Simulation summary

Calculations on the (001) facet of Ni6SnSb in #25 with RPBE yield an Ead of H using RPBE of -0.59 eV, an Ead of Cl using RPBE of -0.50 eV and a DFT-RPBE ΔΔE_ads(H − Cl) of -0.09 eV.
Calculations on Y3BiO6 in #206 with r2SCAN for the defects, against the other code's G0W0 band edges yield a p-type pinning level above the G0W0 valence band edge of 0.79 eV and an n-type Fermi-level limit below the G₀W₀ conduction band edge of 1.72 eV.
With r²SCAN, we obtain for the (211) facet of Dy2Ge2O7 (dysprosium pyrogermanate) in #227 a surface energy of 2.0 J/m².
With HSE, we obtain for BaAl3O(BO3)3 in #198 a calculated electronic band gap of 6.2 eV.
Calculations on Ba2GeSi3 in Pnma with r²SCAN yield a density ρ of 4.02 g/cm³, a formation energy with respect to competing phases of 2 meV per atom and a cohesive energy of 4.16 eV per atom.
Calculations on Zn2SnSiN4 in #31 with r²SCAN yield an atomic volume of 12 Å³ per atom.
Calculations on Ti4CuO2 in #194 with r²SCAN yield an atomic volume of 12 Å³ per atom.
With r²SCAN, we obtain for the (110) facet of CoBe4Al in #216 (no spin) a surface energy of 2.8 J/m².